DFT results

compound  case  method  remark  result
α-cristobalite SiO2(101) with 4.9 single silanols per nm²  reaction O-Ta(NMe2)4* + H → O-Ta(NMe2)3(NMeCH2)* + H2 (hydrogen abstraction by a radical; following O-H* + Ta(NMe2)5 → O-Ta(NMe2)4* + HNMe2; the grafted Ta is bonded to one O of the surface), 1.63 nm² cell  transition-state theory on HSE06-D3(BJ)//r2SCAN+rVV10  not checked against measurements  log₁₀ of the rate of crossing the barrier from the gas, per free site, in s⁻¹, at p = 1 Torr and T = 100 °C 4.9; log₁₀ of the rate of crossing the barrier from the gas, per free site, in s⁻¹, at p = 1 Torr and T = 200 °C 5.0; log₁₀ of the rate of crossing the barrier from the gas, per free site, in s⁻¹, at p = 1 Torr and T = 300 °C 5.1; log₁₀ of the rate of crossing the barrier from the gas, per free site, in s⁻¹, at p = 1 Torr and T = 400 °C 5.1
Si(100)-(2×1), with one H on each dimer atom  etch step (*Si)2(*SiH)SiF + HF(g) → (*Si)(*SiH)SiF2 + *SiH (HF breaking the Si-Si back bond), 1.18 nm² cell  transition-state theory on rev-vdW-DF2//r2SCAN+rVV10  r2SCAN+rVV10 missed its lab check on barriers  log10 of the rate per vacant site in s⁻¹ for barrier crossing from the gas phase, 1 Torr and 25 °C -15.3; log10 of the rate per vacant site in s⁻¹ for barrier crossing from the gas phase, 1 Torr and 250 °C -7.4; log10 of the rate per vacant site in s⁻¹ for barrier crossing from the gas phase, 1 Torr and 600 °C -3.1; lg(k/s⁻¹) at 25 °C, reactant already adsorbed -10.8; lg(k/s⁻¹) at 250 °C, reactant already adsorbed -0.9; lg(k/s⁻¹) at 600 °C, reactant already adsorbed 4.4
Si(001) surface with a 2×1 surface unit cell and Cl termination  reaction P(SiH3)3(g) + Cl* → P(SiH3)2* + SiH3Cl(g) (exchange with a surface group; the two bonds swap partners) at a surface Ge atom next to Si, 2.36 nm² cell  transition-state theory on rev-vdW-DF2//r2SCAN+rVV10  not checked against measurements  log₁₀ of the rate of crossing the barrier from the gas, per free site, in s⁻¹, at p = 1 Torr and T = 400 °C -6.9; log₁₀ of the rate of crossing the barrier from the gas, per free site, in s⁻¹, at p = 1 Torr and T = 600 °C -5.6; log₁₀ of the rate of crossing the barrier from the gas, per free site, in s⁻¹, at p = 1 Torr and T = 800 °C -4.7; log₁₀ of the rate of crossing the barrier from the gas, per free site, in s⁻¹, at p = 1 Torr and T = 1000 °C -4.1; common logarithm of the rate constant in s⁻¹ for the adsorbed reactant to cross the barrier at 400 °C 2.4; common logarithm of the rate constant in s⁻¹ for the adsorbed reactant to cross the barrier at 600 °C 4.0